DFT results

| formula | space group | system | method | remark | surface energy γ [J/m2] |
|---|---|---|---|---|---|
| Pd5Zn4Al | P4/mmm, tetragonal | (101) facet, slab thickness = 9.0 Å | SG4 | doubtful: it includes the strain energy of another functional's geometry | 1.9 |